crystal & functional & remark & adsorption energy from the free atom (negative if bound) [eV] \\
\hline
isolated Mo adatom on Cu(111) under 1.5% biaxial compressive strain & RPBE & the same calculation in r2SCAN+rVV10 missed its lab check on metal adatoms & -1.993 \\